DFT results

CCSD(T)//ωB97X-D3(BJ) gives gaseous HfH2Cl (name: chlorodihydridohafnium) (remark: not checked against measurements) a vertical ionization energy of 7.87 eV, an adiabatic IP of 7.41 eV, a vertical electron affinity of 0.85 eV, an adiabatic electron affinity (EA_a) of 0.89 eV and a vertical detachment energy of the anion of 1.19 eV.
ωB97M-V//ωB97X-D3(BJ) gives gaseous ZrCp(OH) (name: (cyclopentadienyl)(hydroxo)zirconium) (remark: not checked against measurements) a vertical ionization energy of 5.66 eV, an adiabatic IP of 5.64 eV and a vertical electron affinity of 0.09 eV.